First-principles data

## Sr2ZnO2Cl2 (#139)
r²SCAN results
magnetic moment per atom: 0.00 μ_B/atom

## CaWN2 (P-6m2)
r²SCAN results
magnetic moment per atom: 0.00 μ_B/atom

## Au2GaAlO4 (#164)
r²SCAN results
magnetic moment per atom: 0.00 μ_B/atom

## MnRh3GaSi (#156)
r²SCAN results
magnetic moment per atom: 0.82 μ_B/atom